Calculated properties

We ran rev-vdW-DF2 on SnPd15Te16 [P-3m1, no. 164] and found that its density of states within about 0.4 eV of the Fermi level is 0.535 states/eV per atom.

We ran r²SCAN+D3(BJ) on YSc5Rh3Pd3 [Imm2, no. 44] (remark: doubtful: it includes the strain energy of another functional's geometry) and found that its formation energy is -0.97 eV per atom.

When a Pb-on-Ag substitution (Pb(Ag)) in Co2NiAg [I4/mmm, no. 139] (1-in-9 replacement) is calculated with r2SCAN (remark: doubtful), the net spin moment of the cell is 39.43 μB.

We ran PBEsol on a Mn-on-Ni substitution (Mn(Ni)) in Ni2AgSn4 [R-3m, no. 166] (1-in-8 replacement) and found that its density of states within about 0.4 eV of the Fermi level is 0.408 states/eV per atom, its spin polarisation near the Fermi level is -7.33 %, its net spin moment of the cell is 2.379 μB and its largest spin moment on one atom is 2.505 μB.